DFT results

formula; case; method; remark; shortest bond from adsorbate Al to surface Mo [Å]; shortest bond from adsorbate Cl to surface Mo [Å]; largest change in Al-Cl bond length on adsorption [Å]; largest change in Al-C bond length on adsorption [Å]; largest change in C-H bond length on adsorption [Å]
AlMeCl2 adsorbed on bare Mo(110); coverage 0.89 per nm², intact; r2SCAN+rVV10; at best metastable, as a reacted form is lower in r2SCAN+rVV10; 2.63; 2.54; 0.359; 0.023; 0.003